Computed values

With r2SCAN meta-GGA, we obtain for Cu2Sb-type MnAlGe(111) surface (space group P4/nmm, #129) a workfunction of 4.45 eV.
With r2SCAN meta-GGA, we obtain for CuMg4O5 (space group I4/mmm, #139) a reflectance difference between polarizations at 633 nm of 12 points, a mean interband contribution to Im ε between 800 and 2500 nm of 1.0, an average 700–1350 nm optical absorption per particle volume for a small spherical nanoparticle in water of 22.1 μm² per μm³ and an average 400–700 nm optical absorption per particle volume for a small spherical nanoparticle in water of 1.5 μm² per μm³.